Calculated properties

r²SCAN+rVV10 predicts that I₂K₆O [Fm-3m] has a calculated density of 2.39 g/cm³ and a cohesive energy per atom of 2.34 eV per atom.
r²SCAN+rVV10 predicts that Cl₃MoO [P4₂/mnm] has a calculated density of 3.37 g/cm³, an energy relative to competing phases of 15 meV/atom and a cohesive energy per atom of 3.96 eV per atom. Measurements on Cl3MoO (monoclinic, P21/c) find a density of 3.151 g/cm³ (single crystal, X-ray density, X-ray diffraction).
r²SCAN+rVV10 gives Ba₂I₆Sn [P-3m1] a calculated density of 4.49 g/cm³, an energy relative to competing phases of 97 meV/atom and a cohesive energy per atom of 3.32 eV per atom.
DFT (r2SCAN) predicts that AgFRb₂ [R-3m] has a calculated density of 3.91 g/cm³, an energy relative to competing phases of 171 meV/atom and a cohesive energy per atom of 2.58 eV per atom.